Computed values

Calculations on orthorhombic C5H5BF4KNO in Pbcm, no. 57 with r²SCAN+rVV10 yield a F 2p orbital occupancy per atom of 5.5 and a band center ε_2p − E_VBM of occupied F states of -4.35 eV.

With r²SCAN, we obtain for tetragonal NiAgZn2 in P4/mmm, no. 123 a shortest Ni–Zn distance of 2.48 Å and an Ag–Ag nearest-neighbor distance of 2.79 Å.

With r²SCAN, we obtain for Pd5Al2Si in Pbam a shortest Pd–Si distance of 2.38 Å and a shortest Pd–Al distance of 2.54 Å.

With r²SCAN, we obtain for BaCuMg2Se4 in Cmcm an interband ε2 at 3 eV of 0.44 and an interband ε2 at 5 eV of 8.9.

Calculations on orthorhombic Ti5Rh6Cu in Immm, no. 71 with r²SCAN yield an average interband dielectric loss factor ε″ over the 800–2500 nm band of 33.

With r²SCAN, we obtain for Rb4RuO5 in C2 a Ru-site Vzz of -26.1 ×10²¹ V/m², an electric field gradient asymmetry η at the ruthenium nucleus of 0.28, a magnitude of CQ(Ru) of 290 MHz and a highest zero-field quadrupole resonance frequency of the Ru nuclei of 85.6 MHz.

Calculations on cubic CaRhZn4 in F-43m, no. 216 with r²SCAN yield a Rh 4d orbital occupancy per atom of 8.8, an occupied Rh 4d band centre relative to EF of -1.46 eV, a Zn 3d orbital occupancy per atom of 10 and an occupied Zn 3d band centre relative to EF of -7.35 eV.

With r²SCAN, we obtain for hexagonal Zr3Ru2RhGa3 in P-62m, no. 189 an average atomic basin volume of zirconium from Bader analysis of 13.8 Å3, an average atomic basin volume of ruthenium from Bader analysis of 21.7 Å3, an average atomic basin volume of rhodium from Bader analysis of 19.8 Å3 and an average atomic basin volume of gallium from Bader analysis of 15.7 Å3.